First-principles data

crystal & space group & case & expt. & method & remark & result \\
\hline
ZrNb$_2$N$_3$ & C2/m, monoclinic & - & - & DFT (PBE) & doubtful: it includes the strain energy of another functional's geometry & ΔH$_f$ -1.2 eV per atom \\
AlInO$_3$ & R3c, rhombohedral & biaxial ε$_∥$ = +0.8%, (0001) plane & - & HSE06@PBE & - & calculated E$_g$ 3.9 eV \\
Sr2TiSnO6 & Fm-3m & - & - & DFT (PBEsol) & doubtful & orientationally averaged effective hole mass (harmonic average) 1.074 m0 \\
Na$_2$PtI$_6$ & Fm$\bar{3}$m, cubic & - & - & PET-OMat-S (machine-learned potential) & without LO-TO splitting & ω$_{max}$(Γ) 178 cm⁻¹ \\
SnGe$_4$SeTe$_4$ & R3m, rhombohedral & +1.5% strain applied along the [0001] axis & - & PET-OMat-S (machine-learned potential) & - & V/N 29 Å3/atom \\
MgCoO$_2$ & R$\bar{3}$m, rhombohedral & - & - & MACE-MPA-0 (machine-learned potential) & without LO-TO splitting & ω$_{max}$(Γ) 524 cm⁻¹ \\
CdFe$_2$F$_8$ & I422, tetragonal & - & - & DFT (r2SCAN) & - & net magnetic moment μ 0.0 Bohr magnetons per atom \\
LuYTa$_2$O$_8$ & C2, monoclinic & - & - & DFT (PBE) & - & min. optical phonon freq. at Γ (imag. as negative) 99.46 cm⁻¹ \\
AgBiO$_2$ & P4mm, tetragonal & pressurized to 1.5 GPa & - & PET-OMAD-S (machine-learned potential) & without LO-TO splitting & ω$_{max}$(Γ) 387 cm⁻¹ \\
cubic perovskite SrTiO$_3$ & - & - & density = 5.13 g/cm³ (synthetic), a = 3.905 Å (perovskite, 298 K) & DFT (PBEsol) & - & ρ 5.141 g/cm^3; mean nearest-neighbor separation 2.111 Å; unit-cell edge length a 3.899 Å; average nearest-neighbor distance at the 6-coordinate Ti site 1.949 Å \\
NbWO$_5$ & I4mm, tetragonal & - & - & PET-OMat-S (machine-learned potential) & - & min. optical phonon freq. at Γ (imag. as negative) -300.4 cm⁻¹ \\
InAlNSb & P3m1, trigonal & - & - & r²SCAN+SOC & - & V/N 22 Å3/atom \\
Sc$_2$InN$_3$ & C2/m, monoclinic & - & - & SevenNet-0 (machine-learned potential) & - & V/N 12 Å3/atom \\
Hf$_2$SnS$_6$ & P$\bar{3}$m1, trigonal & - & - & HSE06@PBE & - & calculated E$_g$ 1.7 eV \\
Li$_{13}$Ge$_5$ & P$\bar{3}$m1, trigonal & - & - & DFT (PBEsol) & - & density of states N(E) averaged over approximately E$_F$ ± 0.4 eV 0.167 states/eV per atom \\
Na$_2$CaSiO$_4$ & I$\bar{4}$2m, tetragonal & - & - & SevenNet-0 (machine-learned potential) & - & min. optical phonon freq. at Γ (imag. as negative) 93.52 cm⁻¹ \\
Sn$_5$SeTe$_4$ & C2/m, monoclinic & - & - & rSCAN & doubtful: the gap is so narrow that the bands may be crossed or inverted & calculated direct gap E$_g$,dir 0.095 eV \\
NbWMo$_2$Se$_8$ & P$\bar{6}$m2, hexagonal & +1.5% strain along [1$\bar{1}$00], no Poisson relaxation & - & rev-vdW-DF2 & - & density of states N(E) averaged over approximately E$_F$ ± 0.4 eV 0.242 states/eV per atom \\
Mg$_2$SSe & P3m1, trigonal & - & - & HSE06@PBE & - & calculated direct gap E$_g$,dir 3.756 eV \\
MgCdSe2 & P3m1 & - & - & DFT-LDA & - & ρ 4.637 g/cm^3; mean nearest-neighbor separation 2.566 Å; unit-cell edge length a 4.221 Å; c lattice constant 6.839 Å; average nearest-neighbor distance at the 4-coordinate Cd site 2.604 Å \\
In$_3$P$_2$As & I$\bar{4}$m2, tetragonal & - & - & DFT (PBE) & - & ΔH$_f$ -0.3 eV per atom \\
Ni$_3$Zn$_3$GaSb & Amm2, orthorhombic & biaxial ε$_∥$ = -1.2%, (001) plane & - & LAK & - & density of states N(E) averaged over approximately E$_F$ ± 0.2 eV 0.395 states/eV per atom \\
Ag$_2$Se & Cmce, orthorhombic & - & - & DFT (PBE) & doubtful: it relaxed to a cell whose proportions differ from the given one's by over 8% & density of states N(E) averaged over approximately E$_F$ ± 0.4 eV 0.097 states/eV per atom; G$_H$ 8.05 GPa; VRH Young's modulus 23.05 GPa; total-energy difference E − E_Cmcm 31.56 meV per atom; Hill-averaged Poisson ratio 0.432; polycrystalline longitudinal sound velocity 2.969 km/s \\
2H-SiC & P6$_3$mc, hexagonal & +0.75% shear, axes [1$\bar{1}$00] and [0001] & unstrained SiC (phase not stated): electron mass = 0.6 m_e (mean value) & BLYP & - & average electron effective mass 0.39 m0 \\
NbTiN2 & P-6m2 & - & - & DFT (PBE) & - & V/N 10 Å3/atom \\
TiHfSi$_2$ & Pmmm, orthorhombic & - & - & DFT (PBE) & - & density of states N(E) averaged over approximately E$_F$ ± 0.2 eV 0.514 states/eV per atom; Fermi velocity averaged over the Fermi surface 4.503 10⁵ m/s \\
Hf$_9$Mn$_8$Ni$_3$ & I4/m, tetragonal & - & - & DFT (PBE) & - & ΔH$_f$ -0.1 eV per atom \\
Mn2Os5Si4 & Pbam & - & - & DFT (PBE) & - & ΔH$_f$ -0.1 eV per atom \\
Sr3HfSn2O9 & P4/mmm & - & - & DFT (PBE) & - & ΔH$_f$ -2.6 eV per atom \\
SrHF & F$\bar{4}$3m, cubic & biaxial ε$_∥$ = +0.75%, (001) plane & - & AM05 & - & V/N 16 Å3/atom \\
SrMg$_2$Bi$_2$ & P$\bar{3}$m1, trigonal & +2.4% strain along [11$\bar{2}$0], no Poisson relaxation & - & DFT-LDA & - & strain-induced change in total energy 4.117 meV per atom; σ (uniaxial, tension positive) 1.765 GPa \\
HfZrGeSnO$_8$ & I$\bar{4}$, tetragonal & - & - & DFT (PBEsol) & - & min. optical phonon freq. at Γ (imag. as negative) 47.03 cm⁻¹ \\